DFT results

[HSE06 ΔSCF on r²SCAN+rVV10 geometries] bare (0001) surface of α-Al2O3, F atom (bonded to B, and to Al of the surface) of intact adsorbed BF3, adsorption density 0.73 nm⁻² (remark: not checked against measurements; partly dissociated, with a bond stretched by over 18%): core-level F 1s binding-energy shift (relative to F bonded to B in gaseous BF3) = -2.92 eV
[r²SCAN ΔSCF on r²SCAN+rVV10 geometries] α-cristobalite SiO2(101) with 2.4 OSiMe3 and 2.4 OH per nm², F atom (bonded to Si of the surface) of reacted F2 (split into F (on Si) and CH3F (with CH3 from the slab, with no bond to the surface)), coverage 0.61 per nm² (remark: not checked against measurements; one of several forms of this termination; other products may be lower): core-level F 1s binding-energy shift (relative to F bonded to F in gaseous F2) = -5.49 eV, initial-state part of the F 1s shift (relative to F bonded to F in gaseous F2) = -3.75 eV, final-state (screening) part of the F 1s shift (relative to F bonded to F in gaseous F2) = -1.74 eV
[r²SCAN ΔSCF on r²SCAN+rVV10 geometries] (-111)-oriented monoclinic HfO2 after surface hydroxylation (2.3 × 10¹⁴ terminal and 2.3 × 10¹⁴ bridging OH groups/cm²), F atom (bonded to 2 Hf of the surface) of reacted ClF3 (split into ClF2 (on Hf) and F (on Hf)), adsorption density 0.76 nm⁻² (remark: not checked against measurements; other products may be lower): core-level F 1s binding-energy shift (relative to F bonded to Cl in gaseous ClF3, the mean over its unlike such atoms) = -3.29 eV, initial-state part of the F 1s shift (relative to F bonded to Cl in gaseous ClF3, the mean over its unlike such atoms) = -2.04 eV, final-state (screening) part of the F 1s shift (relative to F bonded to Cl in gaseous ClF3, the mean over its unlike such atoms) = -1.25 eV
[HSE06 ΔSCF on r²SCAN+rVV10 geometries] H-terminated Si(100)-(2×1) (one H per dimer atom), F atom (in C5H3F6O2; bonded to C; one of 6 alike) of reacted hexafluoroacetylacetone (enol) (turned into C5H3F6O2 (with H from the slab, on Si)), adsorption density 0.85 nm⁻² (remark: not checked against measurements; other products may be lower): core-level F 1s binding-energy shift (relative to F bonded to C in gaseous Hhfac, 1.34 Å from its heavy neighbour) = -1.87 eV